Calculations on a Zn atom (bonded to 4 O; 3.72 Å from the defect) at an O vacancy holding two H (charge 0; as two H on metals; the missing O was bonded to 3 In and 1 Zn; nearest metals Zn at 2.3 Å, In at 2.3 Å, In at 2.4 Å, In at 2.5 Å and In at 3.0 Å) in amorphous oxide with a metal composition of In:Ga:Zn = 1:3:6 with HSE06 on r²SCAN geometries (remark: such values missed their lab check; a learned potential made the glass) yield a QCC C_Q for Zn-67 of -24.2 MHz.
Calculations on the reaction CH3* + H* → CH4(g) (recombinative desorption) at the two atoms of one dimer (Ge-CH3 and Sn-H) on otherwise clean Ge(001)-2×1 (2.56 nm² cell) with rev-vdW-DF2//r²SCAN+rVV10 (remark: not checked against measurements; the surface rearranged as it relaxed) yield a ΔE_rxn (separated products) of 0.15 eV, an E_rxn, adsorbed final state, no desorption of 0.00 eV and an energy cost of desorbing the gaseous product from the surface of 0.15 eV.
With HSE06 on r²SCAN geometries, we obtain for an In atom (bonded to 6 O; 3.83 Å from the defect) at interstitial H (charge -1; as H on metal; nearest metals In at 1.8 Å, In at 2.3 Å, In at 2.4 Å, In at 3.6 Å and In at 3.7 Å) in non-crystalline In-Zn oxide of metal composition In:Zn = 5:1 (remark: such values missed their lab check, which had only other elements; a learned potential made the glass; usually not the lowest form at this charge; includes a lasting rearrangement of the glass) a ¹¹⁵In quadrupole coupling C_Q (eQV_zz/h) of 128 MHz.
Calculations on the band of the bend of OH bonded to Si (mixed with the Si-O stretch of OH bonded to Si; one mode per cell) at the reacting site after the step O-HfBr3* + H2S → O-HfBr2(SH)* + HBr (earlier: HfBr4 binds at O-H and loses Br as HBr) on α-cristobalite SiO₂(101) slab bearing 4.9 single silanols (≡Si-OH) per square nanometer of surface (1.6 nm² cell) with HSE06-D3(BJ) (remark: such values missed their lab check in r2SCAN+rVV10; the product may have lower forms) yield a ν̃_harm of 1022 cm^-1.